DFT results

BeGeNi$_2$ (Fm$\bar{3}$m, no. 225) / r²SCAN / bulk modulus: 195 GPa
Ba$_2$NiO$_3$ (Immm, no. 71) / r²SCAN / bulk modulus: 100 GPa
CaSnN2 (R-3m) / r²SCAN / bulk modulus: 158 GPa
CuKLu$_2$S$_4$ (Cmcm, no. 63) / r²SCAN / bulk modulus: 61 GPa
B$_2$KLaNa$_2$Pd$_6$ (P6/mmm, no. 191) / r²SCAN / bulk modulus: 66 GPa
AgCu$_4$O$_5$ (I4/m, no. 87) / r²SCAN+rVV10 / bulk modulus: 124 GPa
CuMgS$_3$Y (Pnma, no. 62) / r²SCAN / bulk modulus: 70 GPa
AlLa$_3$NiO$_7$ (P6$_3$, no. 173) / r²SCAN / bulk modulus: 118 GPa